Mg3Pd3InSb2 (P3m1) / DFT-r2SCAN / cell volume per atom: 20.9 Å³/atom
potassium lithium beryllium oxide (KLiBeO2) (C2/c, No. 15) / DFT-r2SCAN / calculated density: 2.85 g/cm³ / energy relative to competing phases: 25 meV per atom / E_coh: 4.57 eV/atom